DFT results

| formula | system | method | remark | result |
|---|---|---|---|---|
| amorphous form of InGaZnO4 | Ga atom (bonded to 4 O; 3.76 Å from the defect) at an O vacancy (charge 0; the missing O was bonded to 2 In and 1 Ga; nearest metals In at 1.9 Å, In at 1.9 Å, Ga at 3.0 Å, In at 3.1 Å and Ga at 3.5 Å) | LAK on r2SCAN geometries | such values missed their lab check; a learned potential made the glass; the sign means little, as η is near 1 | ⁷¹Ga quadrupole coupling C_Q (eQV_zz/h) -23.8 MHz |
| amorphous form of Ga2O3 | Ga atom (bonded to 4 O; to 5 O without the defect; 2.28 Å from the defect) at an O vacancy holding one H (charge +1; as H on metal; the missing O was bonded to 3 Ga; nearest metals Ga at 1.8 Å, Ga at 2.0 Å, Ga at 2.3 Å, Ga at 3.1 Å and Ga at 3.2 Å) | DFT-r2SCAN | such values missed their lab check; a learned potential made the glass | ⁷¹Ga quadrupole coupling C_Q (eQV_zz/h) 28.5 MHz; asymmetry η_Q of the quadrupole coupling tensor 0.38 |
| amorphous InGaO_x (In/Ga = 3/1) | Ga atom (neighbours O at 1.79, 1.86 and 1.87 Å; H at 1.61 Å; nearest metal In at 2.99 Å; 1.61 Å from the defect) at an O vacancy holding two H (charge +2; as one H on metal and a hydroxyl; the missing O was bonded to 1 In and 2 Ga; nearest metals In at 1.8 Å, Ga at 1.8 Å, Ga at 2.7 Å, Ga at 2.9 Å and Ga at 3.5 Å) | LAK on r2SCAN geometries | such values missed their lab check; a learned potential made the glass | ⁷¹Ga quadrupole coupling C_Q (eQV_zz/h) -15.8 MHz; asymmetry η_Q of the quadrupole coupling tensor 0.50 |
| amorphous In-Ga-Zn oxide (In:Ga:Zn = 1:2:1) | Ga atom (bonded to 5 O at 1.87 to 1.98 Å), defect-free, quenched sample 4 | DFT-r2SCAN | such values missed their lab check; a learned potential made the glass | ⁷¹Ga quadrupole coupling C_Q (eQV_zz/h) 14.8 MHz; asymmetry η_Q of the quadrupole coupling tensor 0.10 |
| amorphous GaZnO_x (Ga/Zn = 5/1) | Ga atom (bonded to 4 O and 1 H; to 5 O without the defect; 1.94 Å from the defect) at an O vacancy holding one H (charge +1; as H on metal; the missing O was bonded to 2 Ga and 1 Zn; nearest metals Ga at 1.9 Å, Ga at 2.0 Å, Ga at 3.2 Å, Ga at 3.3 Å and Zn at 3.5 Å) | HSE06 on r2SCAN geometries | such values missed their lab check; a learned potential made the glass | ⁷¹Ga quadrupole coupling C_Q (eQV_zz/h) -23.6 MHz |
| a-In–Ga–Zn–O with cation ratio In:Ga:Zn = 2:3:1 | Ga atom (neighbours O at 1.82, 1.84, 1.86 and 1.89 Å; nearest metal Zn at 2.87 Å; 2.94 Å from the defect) at interstitial H (charge +1; as a hydroxyl; nearest metals Ga at 2.4 Å, Ga at 2.7 Å, In at 2.7 Å, Zn at 2.8 Å and Ga at 2.9 Å) | LAK on r2SCAN geometries | such values missed their lab check; a learned potential made the glass | ⁷¹Ga quadrupole coupling C_Q (eQV_zz/h) 18.4 MHz; asymmetry η_Q of the quadrupole coupling tensor 0.77 |
| amorphous In-Ga-Zn oxide (In:Ga:Zn = 3:1:1) | Ga atom (bonded to 4 O at 1.83 to 1.87 Å), defect-free, quenched sample 4 | r2SCAN with semicore states | such values missed their lab check; a learned potential made the glass | ⁷¹Ga quadrupole coupling C_Q (eQV_zz/h) -16.3 MHz |
| a-In–Ga–Zn–O with cation ratio In:Ga:Zn = 3:1:2 | Ga atom (bonded to 4 O at 1.82 to 1.91 Å), sample 1, generated by quenching, no defect introduced | LAK on r2SCAN geometries | such values missed their lab check; a learned potential made the glass | ⁷¹Ga quadrupole coupling C_Q (eQV_zz/h) 12.7 MHz |
| a-In–Ga–Zn–O with cation ratio In:Ga:Zn = 1:4:1 | Ga atom (bonded to 5 O at 1.86 to 2.28 Å), sample 1, generated by quenching, no defect introduced | LAK on r2SCAN geometries | such values missed their lab check; a learned potential made the glass | ⁷¹Ga quadrupole coupling C_Q (eQV_zz/h) -9.8 MHz |
| a-In–Ga–Zn–O with cation ratio In:Ga:Zn = 2:1:1 | Ga atom (bonded to 4 O; 3.22 Å from the defect) at an O vacancy holding one H (charge -1; as H on metal; the missing O was bonded to 2 In and 1 Ga; nearest metals Ga at 1.5 Å, In at 1.7 Å, In at 2.3 Å, Ga at 3.8 Å and In at 3.9 Å) | DFT-r2SCAN | such values missed their lab check; a learned potential made the glass; metals trap two of the electrons, and in HSE06 such forms are almost never as stable as charge +1 | ⁷¹Ga quadrupole coupling C_Q (eQV_zz/h) 17.1 MHz; asymmetry η_Q of the quadrupole coupling tensor 0.87 |
| amorphous InGaO_x (In/Ga = 1/5) | Ga atom (bonded to 4 O at 1.83 to 1.97 Å), sample 2, generated by quenching, no defect introduced | LAK on r2SCAN geometries | such values missed their lab check; a learned potential made the glass | ⁷¹Ga quadrupole coupling C_Q (eQV_zz/h) 18.5 MHz |
| amorphous InGaO_x (In/Ga = 1/1) | Ga atom (with a share of the trapped electrons; neighbours O at 1.87, 1.87 and 1.96 Å; nearest metal Ga at 2.50 Å; 1.51 Å from the defect) at an O vacancy (charge 0; the missing O was bonded to 3 Ga; nearest metals Ga at 1.5 Å, Ga at 1.7 Å, Ga at 2.5 Å, In at 3.0 Å and Ga at 3.3 Å) | DFT-r2SCAN | such values missed their lab check; a learned potential made the glass; the sign means little, as η is near 1 | ⁷¹Ga quadrupole coupling C_Q (eQV_zz/h) -18.9 MHz; asymmetry η_Q of the quadrupole coupling tensor 0.90 |